Calculated properties

According to r2SCAN+D4, monoclinic As2O3 (C2, #5) has a computed bandgap energy of 3.80 eV. When As2O3 (phase not stated) is measured, the band gap is 4.0 eV (approximate value).
At the r2SCAN+rVV10 level, trigonal GeAs4Te4 (P-3m1, #164) shows a computed bandgap energy of 0.00 eV.
At the r2SCAN+rVV10 level, hexagonal La2NS (P6_3/mmc, #194) shows a computed bandgap energy of 0.00 eV.
According to r2SCANh, trigonal BaCd2Sb2 (P-3m1, #164) has a computed bandgap energy of 0.64 eV.
According to r2SCAN+U, monoclinic Ba2V3O9·H2O (Cm, #8) has a computed bandgap energy of 2.25 eV.
According to hybrid DFT (HSE06), triclinic NiSe6I2 (P-1, #2) has a computed bandgap energy of 1.41 eV.
According to DFT (r2SCAN), orthorhombic MnAlSi (Fdd2, #43) (without spin polarization) has a computed bandgap energy of 0.86 eV.
According to DD-r2SCANH with spin-orbit coupling, K2CuAlP2 (Ibam) has a computed bandgap energy of 2.02 eV.
At the rev-vdW-DF2 level, LaHCl2 (P63/mmc) shows a computed bandgap energy of 3.99 eV.
At the hybrid DFT (HSE06) level, KTb(SO4)2 (P-3m1) (remark: 4f levels left out) shows a computed bandgap energy of 7.13 eV.
At the r2SCAN+rVV10 level, monoclinic NbI2Br2 (C2/m, #12) shows a computed bandgap energy of 0.15 eV.
At the r2SCANh level, tetragonal CsInSe2 (I4/mcm, #140) shows a computed bandgap energy of 2.82 eV. In the lab, CsInSe2 (phase not stated) shows a band gap of 2.81 eV.
According to hybrid DFT (HSE06), tetragonal NaCaP (P4/nmm, #129) has a computed bandgap energy of 2.10 eV.
At the DFT (r2SCAN) level, RbCrF3 (P3121) shows a computed bandgap energy of 0.84 eV.
According to r2SCAN+U, orthorhombic CsKMn3Al2O9 (Cmcm, #63) has a computed bandgap energy of 1.57 eV.
According to hybrid DFT (HSE06), monoclinic AgAuF4 (C2/m, #12) has a computed bandgap energy of 2.40 eV.
At the hybrid DFT (HSE06) level, BeGa2S4 (I-4) shows a computed bandgap energy of 3.88 eV.
At the hybrid DFT (HSE06) level, cubic Rb2LiDyBr6 (Fm-3m, #225) (remark: 4f levels left out) shows a computed bandgap energy of 5.32 eV.
According to hybrid DFT (HSE06), tetragonal K2WTcO6 (P4/mmm, #123) has a computed bandgap energy of 2.38 eV.
At the hybrid DFT (HSE06) level, monoclinic Na5ReO6 (C2/m, #12) shows a computed bandgap energy of 3.74 eV.
At the DFT (r2SCAN) level, monoclinic In4GaP5 (P2_1, #4) shows a computed bandgap energy of 1.30 eV. Measurements on Ga0.2In0.8P (alloy, F-43m) find a band gap of 1.54 eV (single crystal, 300 K, direct, absorption).
At the r2SCAN+rVV10 level, zircon-type LuVO4 (I41/amd) shows a computed bandgap energy of 3.32 eV. When it is measured, the band gap is 3.8 eV (single crystal).
According to DFT (r2SCAN), Ni8Zn (I4/mmm) has a computed bandgap energy of 0.00 eV.
At the hybrid DFT (HSE06) level, tetragonal CsAuICl2 (I4/mmm, #139) shows a computed bandgap energy of 2.20 eV.